When RbTlLaInO4 (space group P2/m) is calculated with r2SCAN meta-GGA, the E_mix (ref. Rb2LaInO4 and Tl2LaInO4, both P2/m) is 0.030 meV atom⁻¹.